C₅H₉NO₆S (P1̄, No. 2), -1.5% uniaxial strain along [001] | DD-r2SCANH | calculated energy band gap: 6.7 eV